First-principles data

ZnAu6Ag3 in P2_1/m, monoclinic; r²SCAN; E_form -0.10 eV/atom
AlRh4La2Ge3 in P-4m2, tetragonal; r²SCAN; ρλ figure of merit along the worst transport axis 30.8 ×10⁻¹⁶ Ω m²